First-principles data

compound, space group, method, remark, result
Mg4CoPt3Sb4, P-43m, r²SCAN+rVV10, doubtful: it includes the strain energy of another functional's geometry, excess enthalpy over a mechanical mixture of F-43m MgCoSb and F-43m MgPtSb -11.74 meV per atom
TeO3, R-3c, r²SCAN+D3(BJ), without LO-TO splitting, maximum zone-center phonon frequency (no LO-TO splitting) 853 cm^-1
ZrPtSe2Te2, P3m1, r²SCAN+D3(BJ), -, cell volume per atom 25.7 Å³ per atom
Zn8S5Te3, P3m1, r²SCAN, -, electron effective mass 0.17 m_0